Computed values

Q: What does harmonic transition-state theory on rev-vdW-DF2 give for the dissociation of adsorbed HCOOH to adsorbed HCO and OH on the Ir(111) surface with CO preadsorbed at a coverage of 3.9 nm⁻² (in-plane cell area 1.03 nm²) (remark: this method missed its lab check on clean surfaces' barriers; any barrier to entering the layer is left out)?
A: The base-10 logarithm of the reaction probability per incident gas molecule at 300 °C, if not blocked by the layer is -3.3.

Q: What does harmonic transition-state theory on optB88-vdW//rev-vdW-DF2 give for the reaction Mo(CH2CHCHCH2)3* → Mo(CH2CHCHCH2)2(CH2CHCHCH)* + H* on Mo(110) precovered with 1.7 CH2CHCHCH2 per nm² (1.75 nm² cell) (remark: the same calculation in rev-vdW-DF2 missed its lab check on clean surfaces' barriers; any barrier to entering the layer is left out; may be too fast, as any rise to the separated fragments isn't counted)?
A: The base-10 logarithm of the reaction probability per incident gas molecule at 300 °C, if not blocked by the layer is 0.0.

Task: estimate the harmonic transition-state theory on RPBE//rev-vdW-DF2 result for the reaction (CH3)2NNH2* → N(CH3)2* + NH2* on Ru(0001) precovered with 1.3 dmpd per nm² (1.59 nm² cell, dmpd: 2,4-dimethylpentadienyl) (remark: any barrier to entering the layer is left out; may be too fast, as any rise to the separated fragments isn't counted).
Answer: base-10 logarithm of the reaction probability per incident gas molecule at 300 °C, if not blocked by the layer -7.7

Q: What does harmonic transition-state theory on r²SCAN+rVV10//rev-vdW-DF2 give for the reaction Rh(cod)(Cp)* → Rh(cyclo[CH2CH2CHCHCH2CHCHCH])(Cp)* + H* on Rh(211) precovered with 7.3 CO per nm² (1.78 nm² cell, cod: 1,5-cyclooctadiene) (remark: the same calculation in rev-vdW-DF2 missed its lab check on clean surfaces' barriers; the barrier may be far too high, as the path may not begin at the reactant's lowest pose; the slab's lower magnetic state isn't used; may be too fast, as any rise to the separated fragments isn't counted)?
A: The base-10 logarithm of the reaction probability per incident gas molecule at 300 °C, if not blocked by the layer is 0.0.

Task: estimate the harmonic transition-state theory on RPBE//rev-vdW-DF2 result for the reaction RuCp2* → Ru(Cp)* + (Cp)* on Al-terminated RuAl(100) precovered with 5.0 C2H5 per nm² (1.61 nm² cell) (remark: a lower path may have been missed; DFT didn't follow the whole path; may be too fast, as any rise to the separated fragments isn't counted).
Answer: base-10 logarithm of the reaction probability per incident gas molecule at 300 °C, if not blocked by the layer -46.3

Q: What does harmonic transition-state theory on optB88-vdW//rev-vdW-DF2 give for Si2Cl6* → 2 SiCl3* over Co–Si-terminated CoSi(100) bearing 3.4 CO per nm² (in-plane cell area 1.17 nm²) (remark: the same calculation in rev-vdW-DF2 missed its lab check on clean surfaces' barriers; any barrier to entering the layer is left out; only an estimate, as no saddle converged; may be too fast, as any rise to the separated fragments isn't counted)?
A: The base-10 logarithm of the reaction probability per incident gas molecule at 300 °C, if not blocked by the layer is -3.0.

Q: What does harmonic transition-state theory on rev-vdW-DF2 give for SiH2Cl2(ads) → SiH2Cl(ads) + Cl(ads) on Mo3Si(110) (Si termination, F precoverage 14.8 nm⁻²) (in-plane cell area 1.35 nm²) (remark: this method missed its lab check on clean surfaces' barriers; the layer has a lower arrangement that the search missed; the surface itself rearranges; counts from the reactant's rearranged layer; the top may be too high, as its layer is in a higher form than the reactant's; may include a further rebuilding of the surface)?
A: The base-10 logarithm of the reaction probability per incident gas molecule at 300 °C, if not blocked by the layer is -22.1.